Calculated properties

BNSe (P21) by HSE06 => computed minimum direct band gap 1.99 eV
B1 scandium(III) nitride by HSE06 => computed minimum direct band gap 2.01 eV; vs measured: smallest direct gap = 2.1 eV (rock-salt)